Simulation summary

Formula, Symmetry, Functional, Formation enthalpy [eV per atom]
BiSbZr6, "P-6m2, hexagonal", PBE, -0.29